| Compound | Symmetry | Case | Theory | Result |
|---|---|---|---|---|
| AgTaO(SeO3)2 | No. 63 | electrons | r²SCAN with spin–orbit coupling | Seebeck coefficient at 900 K (doping 1e+18 per cm³) -759 μV/K; Seebeck coefficient at 900 K (doping 1e+19 per cm³) -561 μV/K; Seebeck coefficient at 900 K (doping 1e+20 per cm³) -363 μV/K; Seebeck coefficient at 900 K (doping 1e+21 per cm³) -173 μV/K |
| Ca2V3O8 | No. 12 | - | r²SCAN+U | rms displacement along one axis at 298 K (Ca) 0.079 Å; rms displacement along one axis at 298 K (V) 0.071 Å; rms displacement along one axis at 298 K (O) 0.082 Å |
| AgNb3O8 | No. 72 | temperature: 300 K | r2SCAN meta-GGA | lattice thermal conductivity 2.1 W/(m K); isotopically pure lattice thermal conductivity 2.1 W/(m K); lattice thermal conductivity in 100 nm grains 2.0 W/(m K); lattice thermal diffusivity 0.76 mm²/s; isochoric heat capacity 2.81 MJ/(m³ K); heat capacity weighted anharmonic linewidth percent of frequency 5.2 |
| NaScCl4 | No. 60 | - | r²SCAN+rVV10 | vibrational free energy (50 K) 31 meV/atom; vibrational free energy (100 K) 27 meV/atom; vibrational free energy (200 K) 7 meV/atom; vibrational free energy (298 K) -23 meV/atom; vibrational free energy (600 K) -160 meV/atom; vibrational free energy (1000 K) -400 meV/atom |